DFT results

Li2LaScCd2Sb4 (space group P-3m1), temperature: 300, bands: hse06 by Boltzmann transport at a constant relaxation time (r²SCAN's bands fitted to HSE06's, with spin-orbit coupling) -> intrinsic (undoped) thermoelectric power at 300 K 9 μV K⁻¹
rhombohedral CdHgTeSe (space group R3m), temperature: 300, bands: hse06 by Boltzmann transport at a constant relaxation time (r²SCAN's bands fitted to HSE06's, with spin-orbit coupling) -> intrinsic (undoped) thermoelectric power at 300 K -67 μV K⁻¹
trigonal MoHfTe2SeS (space group P-3m1), temperature: 300 by a constant relaxation time in r²SCAN with spin-orbit coupling -> intrinsic (undoped) thermoelectric power at 300 K -102 μV K⁻¹
Sn3Ge (space group Pmc21), temperature: 300, bands: hse06 by Boltzmann transport at a constant relaxation time (r²SCAN's bands fitted to HSE06's, with spin-orbit coupling) -> intrinsic (undoped) thermoelectric power at 300 K -30 μV K⁻¹